Simulation summary

compound	functional	r‡(C–C), breaking bond [Å]	ν‡ (magnitude of the imaginary frequency, fixed slab) [cm⁻¹]	net Bader charge on the adsorbate in the activated complex [e]	zero-point energy correction to the forward activation energy [eV]
the reaction C2H5* → CH3* + CH2* on N/Ti-terminated TiN(100)	rev-vdW-DF2	2.19	271	-0.02	-0.05